Calculated properties

- Sr2Zn2O2SeTe (#156), keeping the Ba2Zn2O2SeTe lattice: HSE06 calculated band gap 1.69 eV
- SiGe5O12 (#1): HSE06 calculated band gap 5.68 eV
- barium hafnium zirconium oxide Ba2HfZrO6 (#225): DD-r2SCANH calculated band gap 5.67 eV
- vanadium zinc nitride V2ZnN (#166): PBEsol+DMFT calculated band gap 0.00 eV